Computed values

HSE predicts that a gallium vacancy near the interface of an Al2O3 layer on the Ga-terminated GaAs(001) surface (3.2 Å into the GaAs from interface 1, the upper cation-terminated (001) face of GaAs against Al2O3, at a site bonded to 4 As) (remark: one site in one model; a metastable level; includes a wider rearrangement of the stack; the defect moves or rebonds away from this site; not converged with the cell's size; this method missed its lab check) has a thermodynamic charge-state transition energy (+3/+2) from the valence band top of GaAs of 0.32 eV, a (+3/+2) charge transition level below the CBM of GaAs of 0.93 eV, a (+3/+2) charge transition level above the VBM of amorphous Al2O3 of 3.07 eV, an energy from the +3/+2 transition level up to the amorphous Al2O3 CBM of 2.37 eV, a thermodynamic charge-state transition energy (+2/+1) from the valence band top of GaAs of 0.14 eV and a (+2/+1) charge transition level below the CBM of GaAs of 1.11 eV.